First-principles data

compound & space group & theory & volume per atom [Å³ per atom] \\
\hline
HfCuSi (hafnium copper silicide) & No. 194 & r²SCAN & 15.2 \\